cubic Al8SbAs7 in F-43m, cubic, Fe_Al, an ordered alloy, on the 16e site with 3 As + 1 Sb neighbours at a mean 2.49 Å by HSE06 => nearest-neighbor Fe-As distance (charge state 0) 2.45 Å, displacement of Fe from the lattice site in charge state 0 0.11 Å, nearest-neighbor Fe-As distance (charge state -1) 2.46 Å, displacement of Fe from the lattice site in charge state -1 0.11 Å